{"formula": "FeSi-type ReSi", "case": "r2SCAN-optimized geometry", "xc": "DFT (PBEsol)", "ρλ at constant λ [×10⁻¹⁶ Ω m²]": 13.1}
{"formula": "amorphous phase of InGaZnO4 (270 K/ps quench)", "case": "Zn atom (bonded to 4 O; to 5 O without the defect; 3.42 Å from the defect) at an O vacancy (charge 0; the missing O was bonded to 1 In, 1 Ga and 2 Zn; nearest metals Zn at 1.7 Å, Zn at 1.7 Å, Ga at 1.7 Å, In at 2.4 Å and In at 3.4 Å)", "xc": "LAK on r2SCAN geometries", "remark": "such values missed their lab check; a learned potential made the glass; includes a lasting rearrangement of the glass", "C_Q (e²qQ/h) of ⁶⁷Zn [MHz]": 20.8}
{"formula": "α-Si3N4", "sg": "P31c", "case": "B on N's site, on the 2a site with 3 Si neighbours at a mean 1.73 Å", "xc": "DD-RSH-CAM", "transition level ε(+/0) measured from the VBM [eV]": 1.16, "transition level ε(+/0) measured down from the CBM [eV]": 6.09, "transition level ε(0/-) measured from the VBM [eV]": 4.67, "transition level ε(0/-) measured down from the CBM [eV]": 2.58, "transition level ε(-/2-) measured from the VBM [eV]": 5.60, "transition level ε(-/2-) measured down from the CBM [eV]": 1.65}
{"formula": "the gas-phase dissociative electron attachment e⁻ + Al(SiH3)Cl2 → Al(SiH3)Cl⁻ + Cl", "xc": "ωB97M-V//ωB97X-D3(BJ)", "remark": "not checked against measurements", "Eth (thermochemical, 0 K) [eV]": 3.08}
{"formula": "isolated Mn⁰–Rb⁰ atom pair", "case": "spin-polarized (unrestricted), lowest state found", "xc": "scalar-relativistic MP2", "remark": "unlike r2SCAN's", "number of excess majority-spin electrons at a distance of 0.35 Å": 2, "number of excess majority-spin electrons at a distance of 2.6 Å": 6, "number of excess majority-spin electrons at a distance of 2.8 Å": 6, "number of excess majority-spin electrons at a distance of 3 Å": 6}
{"formula": "α-quartz SiO2", "sg": "P3221", "case": "F on O's site next to a vacancy of Si, charge -1, C1 symmetry, local vibrational mode: the 2nd highest of 2, mainly a stretch of Si-F, in a phonon gap", "xc": "RPBE at r2SCAN's lattice", "remark": "its lab check passed, but had no case like this", "harmonic wavenumber ν̃ [cm^-1]": 925}
{"formula": "wurtzite-type Al0.75Sc0.25N containing Hf at 6.25% of cation sites and charge-balancing cation vacancies at 2.08% of cation sites", "case": "(0001) layer biaxially strained by 0%, one Al32Sc12Hf3N48 quasirandom cell, no configurational averaging", "xc": "r2SCAN+rVV10", "volume/cation [Å3]": 22.86, "c/a lattice parameter ratio": 1.505, "average internal cell parameter u, in units of c": 0.4040, "half the trace of the in-plane stress tensor (tensile positive) [GPa]": 0.0}
{"formula": "transition state in the aqueous cleavage of the Ge-H bond of GeH(SiH3)(OH)-H (a cluster model of SiGe) by water", "case": "3 further explicit waters, in pure water, direct path with no adduct; at this point: Ge-O forms, Ge-H breaks and 3 H transfers", "xc": "B3LYP-D4/C-PCM", "Ge–H_LG distance (LG: leaving group) [Å]": 1.807, "imag. freq. (abs. value) [cm^-1]": 740, "Ge···O distance for the bond being formed [Å]": 1.866, "attack angle relative to the bond to the leaving group [deg]": 84}